Calculated properties

| formula | space group | system | method | remark | result |
|---|---|---|---|---|---|
| Al1 Pt1 Zr1 | P-62m | r2SCAN-optimized geometry | r2SCAN with spin–orbit coupling + Boltzmann transport with a constant relaxation time | the same calculation in r2SCAN missed its lab check on Hall coefficients for a constant mean free path; so anisotropic that a polycrystal's value can lie far from the mean | ordinary low-field Hall coefficient R_H for B ∥ a at 295 K (negative for electrons) 4.26 ×10⁻¹⁰ m³/C; low-field ordinary Hall coefficient R_H at 295 K for B ∥ c 16.8 ×10⁻¹⁰ m³/C; direction-averaged ordinary low-field Hall coefficient R_H at 295 K (negative for electrons) 8.45 ×10⁻¹⁰ m³/C |
| face-centered cubic La | - | r2SCAN-optimized geometry | LAK + Boltzmann transport with a constant mean free path | the same calculation in r2SCAN missed its lab check; the structure isn't fully relaxed; the lattice has imaginary phonons at 295 K in one or more functionals | normal Hall coefficient at 295 K (low field, negative for n-type conduction) -0.091 ×10⁻¹⁰ m³/C |
| Lu1 Mo6 Se8 | R-3 | r2SCAN-optimized geometry | PBEsol + Boltzmann transport with a constant mean free path | the same calculation in r2SCAN missed its lab check; the mean Hall coefficient's sign depends on the scattering that is assumed; so anisotropic that a polycrystal's value can lie far from the mean | ordinary low-field Hall coefficient R_H for B ∥ a at 295 K (negative for electrons) 8.35 ×10⁻¹⁰ m³/C; low-field ordinary Hall coefficient R_H at 295 K for B ∥ c -3.18 ×10⁻¹⁰ m³/C; direction-averaged ordinary low-field Hall coefficient R_H at 295 K (negative for electrons) 4.51 ×10⁻¹⁰ m³/C |
| orthorhombic SrNbO3 | - | structure optimized with r2SCAN, axes chosen so that b > c > a | LAK + Boltzmann transport with a constant relaxation time | the same calculation in r2SCAN missed its lab check on Hall coefficients for a constant mean free path | ordinary low-field Hall coefficient R_H for B ∥ a at 295 K (negative for electrons) -3.03 ×10⁻¹⁰ m³/C; ordinary R_H at 295 K (H ∥ b, low-field limit, negative if electron-like) -2.94 ×10⁻¹⁰ m³/C; low-field ordinary Hall coefficient R_H at 295 K for B ∥ c -3.01 ×10⁻¹⁰ m³/C; direction-averaged ordinary low-field Hall coefficient R_H at 295 K (negative for electrons) -2.99 ×10⁻¹⁰ m³/C |
| YCuSb2 | P4/nmm | r2SCAN structure | HSE06 + Boltzmann transport with a constant mean free path | the same calculation in r2SCAN missed its lab check; the mean Hall coefficient's sign depends on the scattering that is assumed; so anisotropic that a polycrystal's value can lie far from the mean | ordinary low-field Hall coefficient R_H for B ∥ a at 295 K (negative for electrons) 1.08 ×10⁻¹⁰ m³/C; low-field ordinary Hall coefficient R_H at 295 K for B ∥ c 3.58 ×10⁻¹⁰ m³/C; direction-averaged ordinary low-field Hall coefficient R_H at 295 K (negative for electrons) 1.91 ×10⁻¹⁰ m³/C |
| Li3 Sn4 Zn2 | P63/mmc | r2SCAN-optimized geometry | PBEsol + Boltzmann transport with a constant relaxation time | the same calculation in r2SCAN missed its lab check on Hall coefficients for a constant mean free path | ordinary low-field Hall coefficient R_H for B ∥ a at 295 K (negative for electrons) 15.9 ×10⁻¹⁰ m³/C; low-field ordinary Hall coefficient R_H at 295 K for B ∥ c 13.8 ×10⁻¹⁰ m³/C; direction-averaged ordinary low-field Hall coefficient R_H at 295 K (negative for electrons) 15.2 ×10⁻¹⁰ m³/C |
| Ru2 Y5 | C2/c | r2SCAN-optimized geometry with lattice parameters b < c < a | HSE06 + Boltzmann transport with a constant mean free path | the same calculation in r2SCAN missed its lab check | direction-averaged ordinary low-field Hall coefficient R_H at 295 K (negative for electrons) -7.54 ×10⁻¹⁰ m³/C |
| Cu2 Zn1 Zr1 | Fm-3m | r2SCAN-optimized geometry | PBEsol + Boltzmann transport with a constant mean free path | the same calculation in r2SCAN missed its lab check | normal Hall coefficient at 295 K (low field, negative for n-type conduction) 3.38 ×10⁻¹⁰ m³/C |
| α-Ti3AlC2 | - | r2SCAN-optimized geometry | LAK + Boltzmann transport with a constant mean free path | the same calculation in r2SCAN missed its lab check; so anisotropic that a polycrystal's value can lie far from the mean | ordinary low-field Hall coefficient R_H for B ∥ a at 295 K (negative for electrons) 2.93 ×10⁻¹⁰ m³/C; low-field ordinary Hall coefficient R_H at 295 K for B ∥ c 2.72 ×10⁻¹⁰ m³/C; direction-averaged ordinary low-field Hall coefficient R_H at 295 K (negative for electrons) 2.86 ×10⁻¹⁰ m³/C |
| LiGa | Fd-3m | - | RPBE + Boltzmann transport with electron-phonon scattering | the same calculation in r2SCAN missed its lab check on Hall coefficients for a constant mean free path | normal Hall coefficient at 295 K (low field, negative for n-type conduction) 11.5 ×10⁻¹⁰ m³/C; phonon-limited μ_H(295 K) 33 cm²/Vs |
| La1 Ni2 Si1 | R-3m | r2SCAN-optimized geometry | PBEsol + Boltzmann transport with a constant mean free path | the same calculation in r2SCAN missed its lab check; so anisotropic that a polycrystal's value can lie far from the mean | ordinary low-field Hall coefficient R_H for B ∥ a at 295 K (negative for electrons) 0.584 ×10⁻¹⁰ m³/C; low-field ordinary Hall coefficient R_H at 295 K for B ∥ c 2.50 ×10⁻¹⁰ m³/C; direction-averaged ordinary low-field Hall coefficient R_H at 295 K (negative for electrons) 1.22 ×10⁻¹⁰ m³/C |
| Y3 Zn11 | Immm | r²SCAN geometry, a < b < c setting | LAK + Boltzmann transport with a constant mean free path | the same calculation in r2SCAN missed its lab check; a component's sign depends on the scattering that is assumed | ordinary low-field Hall coefficient R_H for B ∥ a at 295 K (negative for electrons) 5.04 ×10⁻¹⁰ m³/C; ordinary R_H at 295 K (H ∥ b, low-field limit, negative if electron-like) -0.219 ×10⁻¹⁰ m³/C; low-field ordinary Hall coefficient R_H at 295 K for B ∥ c 0.915 ×10⁻¹⁰ m³/C; direction-averaged ordinary low-field Hall coefficient R_H at 295 K (negative for electrons) 1.91 ×10⁻¹⁰ m³/C |